Simulation summary

## Hf3Ir [Pm-3n]
PBE results
atomic volume: 19.4 A^3/atom